Simulation summary

hydroxylated wz-ZnO(0001) (5.6 μ-OH nm⁻²), surface Zn atom (bonded to 4 O; 1.2 Å below the adsorbate-free surface's top heavy atom; one of 2 alike) beside the adsorbed product of the step O-H* + ZnEt2 → O-ZnEt* + C2H6, coverage 0.92 per nm² | r2SCAN ΔSCF on r2SCAN+rVV10 geometries (remark: its lab check passed, but had no case like this; the slab has an unscreened polarization field; the product may have lower forms) | final-state relaxation term in BE(Zn 2p3/2) − BE(substrate Zn 2p3/2) 0.12 eV